DFT results

According to phonons alone in r²SCAN, at 300 K, Zr4SiC2 (space group No. 63) has a r2SCAN electron mean free path at 300 K of 4.3 nm.
According to phonons alone in r²SCAN, at 300 K, MnP-type palladium monogermanide has a r2SCAN electron mean free path at 300 K of 10.5 nm.
At the phonons alone in r²SCAN, at 300 K level, Cu4Te5Se (space group No. 59) shows a r2SCAN electron mean free path at 300 K of 2.8 nm.
At the phonons alone in r²SCAN, at 300 K level, Er4Os7Ge6 (space group Im-3m) shows a r2SCAN electron mean free path at 300 K of 2.2 nm.
According to phonons alone in r²SCAN, at 300 K, Zr2PbN (space group P63/mmc) has a r2SCAN electron mean free path at 300 K of 6.2 nm.
According to phonons alone in r²SCAN, at 300 K, NbRh2 (space group No. 65) has a r2SCAN electron mean free path at 300 K of 7.9 nm.
According to phonons alone in r²SCAN, at 300 K, La2Dy3Pt4 (space group No. 14) has a r2SCAN electron mean free path at 300 K of 2.0 nm.
At the phonons alone in r²SCAN, at 300 K level, Hf2O (space group No. 58) shows a r2SCAN electron mean free path at 300 K of 10.6 nm.
At the phonons alone in r²SCAN, at 300 K level, Nd2MgGe2 (space group No. 127) shows a r2SCAN electron mean free path at 300 K of 6.7 nm.
At the phonons alone in r²SCAN, at 300 K level, YRuCu (space group No. 74) shows a r2SCAN electron mean free path at 300 K of 6.0 nm.
At the phonons alone in r²SCAN, at 300 K level, Y2RuGa4Si2 (space group I4/mmm) shows a r2SCAN electron mean free path at 300 K of 4.7 nm.
At the phonons alone in r²SCAN, at 300 K level, Ir3Se8 (space group No. 148) shows a r2SCAN electron mean free path at 300 K of 3.8 nm.